| crystal | symmetry | system | method | remark | computed band gap [eV] | lab value |
|---|---|---|---|---|---|---|
| Pb3S2Se | C2/c | - | r²SCANh | - | 1.05 | - |
| Sc3CuO6 | P-1 | biaxial ε_∥ = +1.5%, (010) plane | LDA | - | 0.60 | - |
| chalcopyrite CuAlS2 | I-42d | - | r²SCAN+D3(BJ) | - | 2.27 | band gap 3.49 eV (chalcopyrite, direct) |
| ordered Mg0.5Zn0.5O | P4/nmm | biaxial ε_∥ = -2%, (001) plane | r²SCAN | - | 2.61 | Mg0.5Zn0.5O (alloy): band gap 4.5 eV (film) |
| Hf2CuNi3Al2 | P-4m2 | - | r²SCAN-L | - | 0.00 | - |
| Lu3CuO6 | P-1 | +3% uniaxial strain along [100], other dimensions held | HSE | doubtful: two programs disagree under PBEsol | 1.97 | - |
| Cu3Sn4 | C2/m | sheared by +3.38% between the [100] and [010] axes | HSE12 | - | 0.00 | - |
| ordered Ti0.5Hf0.5 | Pmma | - | LDA | - | 0.00 | - |